DFT results

formula, method, work of adhesion (at most twice the metal's surface energy) [J/m²]
Bi(0001) on C-ended WC(0001) (tungsten carbide structure), r2SCAN+rVV10, 0.54